Calculated properties

compound & symmetry & system & method & mean density of states in a window of roughly ±0.2 eV centred on E$_F$ [states/eV per atom] \\
\hline
PtPdSi2 & Pmn21 & (010) surface, 11.1 Å film & DFT (LDA) & 0.294 \\